compound, case, method, result
gallium nitride (GaN), "Li substituting for Ga neighboring Sc substituting for Ga, q = -1, S = 1/2, approximately C1 symmetry", PBEsol on HSE06 geometries, net spin on all the Ga atoms 0.00 electrons; net spin on all the Li atoms 0.02 electrons; net spin on all the N atoms 0.97 electrons; net spin on all the Sc atoms 0.01 electrons
monoclinic gallium oxide, "N substituting for O neighboring Sn substituting for Ga, +1 charge state, total spin 1/2, 6-fold coordinated Ga site (mean Ga–O distance 2.00 Å) and 3-fold coordinated O site (mean O–Ga distance 1.87 Å), approximate point group Cs", HSE06 hybrid DFT, net spin on all the Ga atoms -0.01 electrons; net spin on all the N atoms 0.88 electrons; net spin on all the O atoms 0.13 electrons; net spin on all the Sn atoms 0.00 electrons